## CoPtSi4 [R-3m]
DFT-r2SCAN results
DOS near E_F (about ±0.4 eV): 0.198 states/eV per atom